First-principles data

crystal & symmetry & system & functional & remark & result \\
\hline
Cd4TeSe3 & Pmm2 & (100) face, Cd2TeSe termination above Cd2Se2, from the bulk band edges & r2SCAN+rVV10 & - & CBM depth below vacuum 4.9 eV \\
BAs & F-43m & Hf migration by the interstitial mechanism, zinc-blende, charge 0 & r²SCAN & - & migration barrier for 3D diffusion 2.35 eV \\
Sc2V3Si4 & P41212 & (001) surface, ending in V over Sc and, on the other side, ending in Sc over 2 Si & r²SCAN & - & surface energy averaged over both terminations 2.30 J/m2; tensile surface stress averaged over both faces and all in-plane directions 1.1 N/m \\
Hg(OH)F & P212121 & (100) surface, ending in H over O, F and 2 Hg & r²SCAN & - & mean of the two principal surface stresses (tension positive) 0.2 N/m \\
corundum-type Mg4Ta2O9 & P-3c1 & (10-10) surface, ending in Mg2O2 over O & r²SCAN & - & O surface-atom displacement along the outward normal, referenced to the slab center 0.00 Å; Mg surface-atom displacement along the outward normal, referenced to the slab center -0.26 Å \\
BaNiGe & Pnma & (001) face, Ba termination above Ge & r²SCAN & - & mean of the two principal surface stresses (tension positive) 0.6 N/m \\
ScPd0.5Ni1.5Sn & Fm-3m & substitutionally disordered alloy & r²SCAN & - & average Sc–Ni bond length 2.72 Å; average Sc–Pd bond length 2.76 Å; average Ni–Sn bond length 2.71 Å; average Pd–Sn bond length 2.78 Å \\
CaSc2O4 & Pnma & O migration by the vacancy mechanism, charge: -2, path: the easiest that leads in all three directions & r2SCAN on a learned potential's paths & - & Em (3D) 1.45 eV \\
Ca2Pt3O8 & R-3m & - & r²SCAN & - & formation energy per atom -1.5 eV atom⁻¹ \\
Ca5Ge3 & I4/mcm & (112) surface, ending in half a plane of Ca over Ca & r²SCAN & - & surface energy σ 0.8 J/m2 \\
BaPr2ZnO5 & I4/mcm & (112) surface, ending in half a plane of Zn2O2 over O, from the bulk band edges & HSE & 4f levels left out & ionisation energy 5.6 eV \\
Cd2TeSe & I-42d & N replacing Se & HSE & - & acceptor level (0/-1) above Ev 0.05 eV; acceptor level (0/-1) below Ec 1.42 eV \\
SiTe3 & Pnma & (001) face, 2 Te (out of SiTe3) termination above SiTe (out of SiTe3) and SiTe3 & r2SCAN+rVV10 & - & mean of the two principal surface stresses (tension positive) -0.3 N/m \\
hexagonal BN & - & complex formed by B on the N site and N on the B site & HSE & shallow levels aren't counted & q_max (most positive stable charge) 1 e; most negative stable charge state -2 e \\
dolomite-type CaCo(CO3)2 & - & (0001) face, a half-occupied layer of Co termination above CO3, from the bulk band edges & HSE & - & ionisation energy 7.0 eV \\
C10H18N2O6Zn2 & P21/c & - & r2SCAN+rVV10 & - & layer exfoliation energy 42.9 meV Å⁻²; E_exf per atom 47 meV per atom; exfoliation energy E_exf with the layer frozen at its bulk geometry 55.2 meV Å⁻²; ionization potential (IP) of the isolated layer 6.46 eV; monolayer electron affinity 2.30 eV \\
B19 TiAu & Pmma & (001) surface, ending in Au over Ti & r²SCAN & - & Au surface-atom displacement along the outward normal, referenced to the slab center -0.11 Å \\
Nd2CdGe2 & P4/mbm & (201) face, Ge termination above Nd & r²SCAN & - & workfunction 3.6 eV \\
α-quartz SiO2 & P3221 & complex formed by C replacing O and an interstitial Na atom & HSE & C_O–Na_i(+3) may not be converged; the host may rearrange around C_O–Na_i(+3) & E_bind ((C(O)–Na(i))^+3 formed from C(O)^+2 + Na(i)^+1, > 0 is attractive) -1.60 eV \\
LiAlGe & F-43m & Mg replacing Al & HSE & - & acceptor level (0/-1) above Ev 0.02 eV; acceptor level (0/-1) below Ec 0.40 eV \\
Sr(SCN)2 & C2/c & S on the N site, at the chemical potentials of the host's decomposition phases & r2SCAN with HSE06 band edges & - & E_f(q = +1, EF = E_VBM) -0.25 eV; E_f(q = 0, EF = E_VBM) 2.06 eV; E_f(q = -1, EF = E_VBM) 5.35 eV; E_f(q = -2, EF = E_VBM) 8.78 eV; E_f(q = -3, EF = E_VBM) 13.68 eV \\
V9S8 & P1 & (001) face, V2S2 termination above S, from the bulk band edges & r²SCAN & - & CBM depth below vacuum 3.9 eV \\
weberite-type Ag2MgGaF7 & - & (013) face, 2 F termination above F and Ag3Ga, from the bulk band edges & HSE & - & ionisation energy 7.7 eV \\
HfZrO4 & Pc & vacancy of Hf next to a vacancy of O, an ordered alloy & HSE & v_Hf–v_O(-6) may not be converged; shallow levels aren't counted & most negative stable charge state -6 e \\
Sr2CuGaO3S & P4/nmm & Mg replacing Cu, defect formation energy minimized over growth conditions & r2SCAN with HSE06 band edges & - & energy of defect formation with the Fermi level at the gap centre 2.27 eV \\
Ba2CaB6O12 & R-3 & neutral Ba vacancy, Ba-rich & r²SCAN & - & formation energy of the unrelaxed defect 12.36 eV; Δμ_tot 2 Bohr magnetons \\
CsCl-type FeSi & - & (111) face, a half-occupied layer of Fe termination above Si & r²SCAN & - & mean of the two principal surface stresses (tension positive) 3.0 N/m \\
Ba4B2ON4 & Cmce & C on O's site & r2SCAN with HSE06 band edges & - & N_unpaired (q = +4) 0.00; N_unpaired (q = +3) 1; N_unpaired (q = +2) 0.00; N_unpaired (q = +1) 3; N_unpaired (q = 0) 2; N_unpaired (q = -1) 1 \\
C12H18Br4 & Cc & H vacancy, 4a site at x = 0.39, y = 0.4, z = 0.06, in equilibrium with the competing phases the host would decompose into & r2SCAN+rVV10 with HSE06 band edges & further charges may be stable & energy of defect formation with the Fermi level at the gap centre 1.14 eV \\
CrRh2Te4 & C2/m & (100) surface, ending in half a plane of Cr over 2 Te & r²SCAN & - & mean of the two principal surface stresses (tension positive) 0.6 N/m \\
diamond-cubic Ge & Fd-3m & complex formed by substitutional C and substitutional Sb & HSE & - & E_bind ((C(Ge)–Sb(Ge))^+1 formed from C(Ge)^0 + Sb(Ge)^+1, > 0 is attractive) -0.02 eV \\
Hf2CuGe & P21/m & neutral Cu vacancy, Cu-rich conditions & r²SCAN & - & defect formation enthalpy ΔHf 1.5 eV \\